First-principles data

formula  case  theory  remark  result
amorphous In-Ga oxide (In:Ga = 2:1)  O atom (of a hydroxyl; neighbours In at 2.12 Å (which has 6 O), Ga at 2.17 Å (6 O), In at 2.52 Å (4 O); H at 0.972 Å; 0.97 Å from the defect) at interstitial H (charge -1; as a hydroxyl; nearest metals In at 2.5 Å, Ga at 2.7 Å, In at 2.8 Å, In at 2.8 Å and Ga at 2.9 Å)  LAK ΔSCF on r2SCAN geometries  a learned potential made the glass; it may ionize in a larger cell; metals trap two of the electrons, and in HSE06 such forms are almost never as stable as charge +1; includes a lasting rearrangement of the glass; without the cell's charged background, about 0.2 eV higher per unit of positive charge  O 1s core-level shift (CLS) from the mean O binding energy in the pristine film 1.36 eV
amorphous Al2O3 on β-Ga2O3(-201)  O atom (bonded to 2 Al at 1.82 to 1.90 Å and 2 Ga at 2.17 to 2.20 Å; 5.0 Å from the defect's centre; 1.2 Å into the amorphous Al2O3 from the interface) at interstitial H (charge +1; 0.5 Å into the amorphous Al2O3 from the interface) in a stack  HSE06 ΔSCF  atoms' shifts narrowly missed their lab check; one small model of the interface; the glass has partly ordered  change in the same atom's O 1s binding energy on introducing the defect 0.25 eV